Computed values

At the DFT (r2SCAN) level, EuF6LaRb (P3) shows an enthalpy of formation of -4.03 eV/atom.